crystal  symmetry  case  method  remark  result
SnSi2O6  C2  +1% uniaxial strain along [001]  rigid-ion Morse (force field)  -  total energy per atom referenced to zero strain 0.235 meV atom⁻¹; uniaxial normal stress (compression negative) 0.516 GPa
ScYN2  R-3m  -  DFT-PBEsol  without LO-TO splitting  ω_max(Γ) 594 1/cm
In3Al3P4As2  Cm  +1.6% biaxial strain in the (010) plane  HSE06@PBE  -  calculated E_g^dir 1.908 eV
Dy6Y4FeZn3  P6_3/mmc  -  DFT-PBE  -  lattice parameter along the a axis 9.411 angstrom; cell parameter along the c axis 9.543 angstrom